Simulation summary

Crystal	Case	Theory	Remark	Bader charge on Al in the ground state [e]	Number of extra electrons on the core-ionised atom in bands within approximately 1 eV of the Fermi level
amorphous Al2O3 between TaN(001) electrodes with 4.8 more O per nm²	Al atom (bonded to 6 O at 1.88 to 2.05 Å; 3.9 Å into the amorphous Al2O3 from the electrode's outer plane) in a stack	r²SCAN	one small model of the interface; the stack has a lower, rebuilt form	2.60	0.00